{"compound": "a Ti vacancy in a stack of amorphous HfO2 and amorphous SiO2 between TiN(001) electrodes with 1.7 more O per nm²", "system": "4.2 Å inside the electrode from interface 1 (with the amorphous HfO2), at a site bonded to 6 N, 8.6×10¹³ per cm²", "method": "DFT-HSE06", "remark": "one site in one model; only its sign was checked against measurements", "shift of the electron barrier (positive if the effective work function rises) [eV]": -0.04}
{"compound": "La on Hf's site in a stack of amorphous HfO2 between TiN(001) electrodes", "system": "2.5 Å from the electrode's outer plane at interface 1, at a site bonded to 1 N + 5 O, 8.6×10¹³ per cm²", "method": "DFT-r2SCAN", "remark": "one site in one model; includes a wider rearrangement of the stack; another form of the defect shifts it differently; only its sign was checked against measurements", "shift of the electron barrier (positive if the effective work function rises) [eV]": 0.38}